First-principles data

Calculations on orthorhombic GaAl$_{2}$In$_{2}$As$_{4}$Sb (Imm2) with B1WC (remark: doubtful: it includes the strain energy of another functional's geometry) yield a mixing enthalpy with respect to Imm2 In$_{2}$Ga$_{3}$As$_{4}$Sb and Imm2 In$_{2}$Al$_{3}$As$_{4}$Sb of -5.28 meV/atom.